{"formula": "ScHfSn", "sg": "P4/nmm", "xc": "r2SCAN", "d_NN(Hf–Hf) [Å]": 2.99, "NN Sc–Sn separation [Å]": 3.02}